Calculated properties

The fluorine-zirconium pair (F_O–Zr_Si) in alpha-quartz silicon dioxide in P3_221 (charge +1) was studied in r2SCAN meta-GGA (remark: such values missed their lab check), where its O 1s binding energy shift relative to defect-free bulk in the initial-state approximation (single atom 1.8 Å from the defect centre) equals 0.50 eV, its initial-state O 1s core-level binding-energy shift relative to the perfect crystal (single atom 1.9 Å from the defect center, lower value of the 2 inequivalent sites at that distance) equals 0.57 eV, its initial-state O 1s core-level shift (CLS, binding-energy scale) from pristine bulk for one atom in the shell 1.9 Å from the defect center, higher in value of the shell's 2 site classes equals 0.64 eV, its Si 2p binding energy shift relative to defect-free bulk in the initial-state approximation (single atom 3.0 Å from the defect centre) equals 0.78 eV, its initial-state Si 2p core-level binding-energy shift relative to the perfect crystal (single atom 3.3 Å from the defect center, lower value of the 2 inequivalent sites at that distance) equals 0.54 eV and its initial-state Si 2p core-level shift (CLS, binding-energy scale) from pristine bulk for one atom in the shell 3.3 Å from the defect center, higher in value of the shell's 2 site classes equals 0.71 eV.
Within CCSD(T)//ωB97X-D3(BJ), the gas-phase abstraction reaction of H atoms with CoCl2 to give CoCl and HCl (remark: the same calculation in ωB97M-V missed its lab check on activation energies; the saddle lies below the separated products; its basis overbinds saddles with such heavy atoms, so the barrier is probably too low) is found to have a H(TS) − H(separated reactants) at 298 K on the triplet (S = 1) surface of -119.3 kJ mol⁻¹.
the isolated neutral Cr–Ga diatomic system (lowest electronic state found, head-on collision, by centre-of-mass energy) was studied in scalar-relativistic ωB97M-V (remark: not checked against measurements), where its classical turning point at 1000 eV equals 0.530 Å and its classical turning point at 3000 eV equals 0.3741 Å.
Within harmonic transition-state theory on r2SCAN+rVV10//rev-vdW-DF2, the bimolecular surface reaction of Al(CH3)3Cl and WOCl3 adsorbates to Al(CH3)2Cl and WO(CH3)Cl3 adsorbates on the (110) face of tungsten (remark: the same calculation in rev-vdW-DF2 missed its lab check on barriers; a bond is so stretched that an adsorbate may be little more than its pieces; the barrier may be far too high, as the path may not begin at the reactant's lowest pose; only an estimate, as no saddle converged; further bonds break past the saddle) is found to have a log₁₀(k1/s⁻¹), forward step, per site with θ = 1 for each adsorbed reactant, T = 200 °C of -22.9, a log₁₀(k1/s⁻¹), forward step, per site with θ = 1 for each adsorbed reactant, T = 300 °C of -16.3 and a log₁₀(k1/s⁻¹), forward step, per site with θ = 1 for each adsorbed reactant, T = 400 °C of -11.7.